Computed values

compound; space group; system; functional; result
AgGa2S3Br; Cm, No. 8; -; LDA; mean atomic volume 22 Å3/atom
Au4Ag3CdIn; P1, No. 1; -; HSE06; density of electronic states g(E) within roughly 0.4 eV on either side of the Fermi level 0.236 states/eV per atom
Mn3B4; Immm, No. 71; (100) in-plane biaxial strain of -2.4%, no out-of-plane cell relaxation; PBEsol; "mean NN distance 1.874 Å; distance from boron to the closest atom in its first coordination shell 1.670 Å; maximum distance from B to its first-shell neighbors 1.724 Å"
Mg2TiO4; I-42d, No. 122; -; PBEsol; calculated band gap 4.3 eV